DFT results

a free-standing (111) film of 3 cation layers cut from rhombohedral (R3) HfO2, indexed on a 5.1 × 5.1 × 5.1 Å cell, bare, faces named by its polarization as cut by LDA on r2SCAN+rVV10 geometries (remark: not checked against measurements) -> energy of the parent bulk crystal relative to the bulk monoclinic (P21/c) phase 182.9 meV per cation
InGaZnO4 (IGZO) [#10], antisite gallium on the zinc sublattice adjacent to an oxygen interstitial (Ga_{Zn}–O_{i}), Ga and Zn ordered in rows, charge 0, spin 1/2, about C1 symmetry, nucleus: Ga with 5 O at 1.81 to 2.18 Å, 1.81 Å from the atom with the most spin by DD-PBE0 on HSE06 geometries (remark: this charge is never the stable one; the isotropic part lacks core polarization) -> gallium-69 contact hyperfine constant -70.5 MHz, ⁶⁹Ga anisotropic hyperfine parameter b (A∥ = a + 2b) -1.06 MHz
amorphous SiO2 with 4.1 OH per nm², carrying the product of O-H* + Mo(PhEt)2 → O-Mo(PhEt)(PhEt·H)*, reaction Mo(PhEt)(PhEt·H)* + H2 → MoH(PhEt)(PhEt·H)* + H* (with that H on an atom that held the fragment), 1.45 nm² supercell, gas pressure 10 Pa by transition-state theory on ωB97M-V//r2SCAN+rVV10 (remark: not checked against measurements; a by-product's leaving isn't counted; a lower path may exist; a product has no bond to the surface, and might desorb; a structure isn't fully relaxed; one patch of a glass that a learned potential made; other bonds change too; the precursor's own reaction is doubtful; the product can fall back, so it assumes a further step that takes 1 s; the saddle covers only part of the step; the slab has a lower form) -> log10 of the site-normalised net rate (s⁻¹) at 150 °C, parallel reactions not considered -10.9, log10 of the site-normalised net rate (s⁻¹) at 250 °C, parallel reactions not considered -10.8, log10 of the site-normalised net rate (s⁻¹) at 350 °C, parallel reactions not considered -10.8, log10 of the site-normalised net rate (s⁻¹) at 450 °C, parallel reactions not considered -10.8
PtOBr⁺ formation from gas-phase PtOBr2 (e⁻ + PtOBr2 → PtOBr⁺ + Br + 2e⁻) by ωB97M-V//ωB97X-D3(BJ) (remark: not checked against measurements; a ground state's spin is unsure) -> thermochemical threshold at 0 K 11.83 eV